r²SCAN+U predicts that Ca<sub>2</sub>AgNi<sub>2</sub>(AsO<sub>4</sub>)<sub>3</sub> (P2<sub>1</sub>/c) has a G-modulus of 45 GPa and an elastic modulus (E) of 118 GPa.